WMoTe₃Se (P6̄m2) by r2SCAN+rVV10 and r2SCAN → largest shear thickness coupling k2 0.1 %, largest clamped film e31f 0.14 C/m², largest harvesting figure 0.12 GPa
gallium aluminum nitride (GaAl₇N₈) (Cm) by r2SCAN → largest shear thickness coupling k2 5.3 %, largest clamped film e31f 0.93 C/m², largest harvesting figure 10.0 GPa